At the DFT (PBE) level, GaAl6Sb7 (I-4m2, #119) (+0.5% (001) biaxial strain) shows a hole effective mass (harmonic mean over directions) of 0.156 m₀.